{"formula": "C2F2N2SSeSn2", "sg": "Pmn21", "xc": "PET-MAD-S 1.6 (machine-learned potential)", "remark": "doubtful: it includes the strain energy of another functional's geometry", "formation energy referenced to the Pnma phases of SnSCNF and SnSeCNF [meV atom⁻¹]": 0.587}